Calculated properties

SnGe (F-43m) / GFN1-xTB (tight binding) / V/N: 28.3 Å3/atom
barium copper silver oxide Ba₂CuAgO₈ (P1, #1) / r²SCAN / highest Γ-point phonon frequency of the simulation cell: 1210 cm-1 / mixing enthalpy with respect to P1̄ BaCuO₄ and P1̄ BaAgO₄: 4.974 meV/atom
LuScSi2O7 (C2) / MGGAC / m_e*: 1.99 m_0
Ti4N3 (I4/mmm) / r²SCAN / basal-plane resistivity due to electron-phonon scattering at 300 K: 38.21 μΩ·cm / phonon contribution to the c-axis resistivity at 300 K: 47.37 μΩ·cm / dimensionless electron–phonon coupling λ_el-ph: 0.592 / electron MFP at 300 K: 4.007 nm